Computed values

formula, symmetry, functional, remark, vt (polycrystal) [km/s], elastic Debye temperature θD [K]
Fe₄Ni₃Pt₃Cu₂, "I4/mmm, No. 139", SevenNet-0 (machine-learned potential), doubtful: it relaxed to a cell whose proportions differ from the given one's by over 8%, 1.700, 244.6